When cubic titanium nitride fluoride (space group F-43m, No. 216) is calculated with DFT-PBE, the lowest optical phonon frequency at Γ (imaginary shown as negative) is 145.4 cm⁻¹.
We ran SevenNet-l3i5 (machine-learned potential) on Sn4GeSiO8 (space group P3m1) and found that its lowest optical phonon frequency at Γ (imaginary shown as negative) is -177.9 cm⁻¹.
We ran B3LYP+D3(BJ) on rhombohedral Mg2WGeO6 (space group R3, No. 146) and found that its theoretical E_g (direct) is 3.315 eV.
We ran DFT-PBEsol on TiSiC2 (space group R3m) (remark: doubtful: it includes the strain energy of another functional's geometry) and found that its E_f is -0.07 eV/atom.
Measurements on AlAs (F-43m) find a shear modulus of 42.4 GPa and a Young's modulus of 116 GPa. Measurements on AlAs (zincblende, F-43m) find a Poisson's ratio of 0.3. We ran GFN1-xTB (tight binding) on AlAs (space group Pa-3) and found that its arithmetic mean of the Voigt and Reuss shear moduli is 35.53 GPa, its modulus of elasticity (Hill average) is 90.60 GPa, its elastic tensor component C11 is 115.5 GPa, its elastic tensor component C12 is 42.84 GPa, its elastic tensor component C44 is 35.01 GPa and its Poisson's ratio (Hill) is 0.275.
We ran r2SCAN+rVV10 on orthorhombic CdGa2Bi2 (space group Cmmm, No. 65) and found that its density of states N(E) averaged over approximately E_F ± 0.2 eV is 0.462 states/eV per atom.
When trigonal HfWN2 (space group P-3m1, No. 164) is calculated with DFT-r2SCAN, the density of states N(E) averaged over approximately E_F ± 0.2 eV is 0.204 states/eV per atom.
We ran PET-OMAD-S (machine-learned potential) on rhombohedral BaAl2ZrO6 (space group R32, No. 155) (pressurized to 6 GPa) (remark: without LO-TO splitting) and found that its ω_max(Γ) is 774 cm⁻¹.